DFT results

Q: What does TASK give for a neutral Mg-on-Pt antisite defect (Mg_Pt) (next to 4 Mo and 8 Pt) in Pt6MoMg (space group P4/mmm) (32-atom cell)?
A: The DOS within ~0.4 eV of EF is 0.550 states/eV per atom.

Q: What does r2SCAN give for Al3NiCuIrY3 (space group P-6)?
A: The DOS within ~0.4 eV of EF is 0.740 states/eV per atom and the enthalpy of mixing ΔH_mix from the P-62m end members Y3IrNi2Al3 and Y3IrCu2Al3 is -2.571 meV/atom.

Q: What does PBEsol give for substitutional Hf on the Ti site (Hf_Ti) (site 1 of 2) in Co3Ti (space group C2/m) (1 in 9)?
A: The DOS within ~0.4 eV of EF is 1.275 states/eV per atom, the spin polarization around the Fermi energy is -47.90 %, the M_tot per cell is 24.43 Bohr magnetons and the maximum site-projected spin moment is 1.129 Bohr magnetons.

Task: estimate the LDA result for Ir2Hf2La (space group I4/mmm).
Answer: DOS within ~0.4 eV of EF 0.794 states/eV per atom